Calculated properties

Within r²SCAN+rVV10, a (11-20) slab of YTlSeTe (P-6m2) (10.5 Å film) is found to have an EA of 3.01 eV.
Within r²SCAN+SOC, the (11-20) surface of Sc4C2SbTe (P-6m2) (5.2 Å film) (remark: doubtful) is found to have an E_vac − E_F of 3.78 eV.
A (0 1 0) slab of Bi2S2Se (Immm) (13.8 Å film) was studied in DFT-PBEsol, where its EA equals 4.40 eV.
A (110) surface slab of Mg2AuAg (about 9 Å thick, with Cd for the outermost Ag) was studied in DFT-HSE06 (remark: doubtful), where its density of states within about 0.2 eV of the Fermi energy equals 0.274 states/eV per atom.